Calculated properties

Cu2ScLuO2Se2 (P4mm) | r2SCAN meta-GGA | lattice constant a: 3.741 Å | cell length c: 8.732 Å
GaCrSe3 (P2_1/m), atomically thin sheet, 2-layer | PBEsol+DMFT | max. long-lived d moment (PM state): 3.239 Bohr magnetons | maximum equal-time d-shell moment: 3.439 Bohr magnetons
ramsdellite TiO2 (Pnma), As substituting for O (site 1 of 2), 1 in 16 | PBEsol+SOC (remark: doubtful: the moment doesn't fit the electron count, so bands are partly filled on this k-mesh) | net spin magnetic moment per cell: 0.763 Bohr magnetons | maximum site-projected spin moment: 0.238 Bohr magnetons | maximum on-site orbital magnetic moment (absolute value): 0.007 Bohr magnetons
MoCuO4-III, H_O defect (next to 1 Cu and 2 Mo), 12.5% H doping | r2SCAN meta-GGA (remark: not the ground state) | lattice constant a: 4.639 Å | lattice parameter b: 4.809 Å | cell length c: 5.875 Å | average distance from the dopant site to its 3 nearest neighbors: 2.007 Å | lattice volume change on a per-atom basis: -2.170 %
CoPt3Ni2 (Cmmm), (010) surface, 11.4 Å film | GAM | WF: 5.0 eV
Pt5Ti5Ge3Si2 (R3m), Hf_Ti defect (site 5 of 5), 6.67% Hf doping | HSE06 hybrid DFT | lattice constant a: 4.179 Å | cell length c: 51.23 Å | average distance from the dopant site to its 4 nearest neighbors: 2.637 Å | lattice volume change on a per-atom basis: 0.747 %
Y6SnP2S3 (P-1), neutral H interstitial, 36-atom cell | r2SCAN meta-GGA | density of states N(E) averaged over approximately EF ± 0.4 eV: 0.292 states/eV per atom
Zn3Ag3Mg, (0001)-cut slab, roughly 9 angstroms thick, using the ordered phase's crystallographic axes | DFT (PBEsol) | calculated energy band gap: 0.0 eV
Hg6SeTe5 (P2), As_Te defect (site 1 of 3), 1 of 10 replaced | r2SCAN+SOC (remark: doubtful: it includes the strain energy of another functional's geometry) | substitution energy: 1.0 eV
InNi2Mg (P6_3/mmc), (10-10)-oriented surface, film 3.7 angstroms in thickness | HSE06 hybrid DFT | density of states N(E) averaged over approximately EF ± 0.2 eV: 0.548 states/eV per atom
Al2Nb3C (P4_132), (001)-oriented surface, film 3.5 angstroms in thickness | DFT (PBEsol) | surface energy per unit area: 2.8 J/m2
Ga8Cu4Y (C2/m), V_Cu^{0} defect, 26-atom supercell, referenced to the pure elements | DFT (PBEsol) | formation energy E_f: 0.3 eV